First-principles data

Pd8Au2Sn (space group C2/m) by DFT-r2SCAN -> permittivity at 633 nm (ε1) -9.4, permittivity at 633 nm (ε2) 19
CsCl-type PdIn by DFT-r2SCAN -> permittivity at 633 nm (ε1) -3.1, permittivity at 633 nm (ε2) 5.2
BaRh2In (space group P6_3/mmc) by DFT-r2SCAN -> permittivity at 633 nm (ε1) 4.2, permittivity at 633 nm (ε2) 12
MoMn4Ga (space group F-43m) by DFT-r2SCAN -> permittivity at 633 nm (ε1) -2.8, permittivity at 633 nm (ε2) 37
Pd2GeSi (space group Pmc2_1) by DFT-r2SCAN -> permittivity at 633 nm (ε1) 3.8, permittivity at 633 nm (ε2) 20
Eu2Cd2As3 (space group C2/m) by r²SCAN+rVV10 -> permittivity at 633 nm (ε1) 12, permittivity at 633 nm (ε2) 7.7
Rh2SbTe3 (space group Pm) by DFT-r2SCAN -> permittivity at 633 nm (ε1) 15, permittivity at 633 nm (ε2) 17
RuZn2 (space group I4_1/amd) by DFT-r2SCAN -> permittivity at 633 nm (ε1) 4.9, permittivity at 633 nm (ε2) 16
ScRuP (space group Pnma) by DFT-r2SCAN -> permittivity at 633 nm (ε1) 8.2, permittivity at 633 nm (ε2) 20
NbVWMo (space group F-43m) by DFT-r2SCAN -> permittivity at 633 nm (ε1) 2.3, permittivity at 633 nm (ε2) 24
Ca8RhSn2 (space group C2/m) by DFT-r2SCAN -> permittivity at 633 nm (ε1) 1.4, permittivity at 633 nm (ε2) 17
Ag2ZnBi (space group P4/mmm) by DFT-r2SCAN -> permittivity at 633 nm (ε1) -16, permittivity at 633 nm (ε2) 23
Y2PdAg3 (space group Pmm2) by DFT-r2SCAN -> permittivity at 633 nm (ε1) -9.5, permittivity at 633 nm (ε2) 9.6
BaTa5O8 (space group P4/m) by DFT-r2SCAN -> permittivity at 633 nm (ε1) 11, permittivity at 633 nm (ε2) 6.8
CaRh3SnGe (space group P-6m2) by DFT-r2SCAN -> permittivity at 633 nm (ε1) -9.2, permittivity at 633 nm (ε2) 17
Li2Rh (space group P6/mmm) by DFT-r2SCAN -> permittivity at 633 nm (ε1) -1.5, permittivity at 633 nm (ε2) 25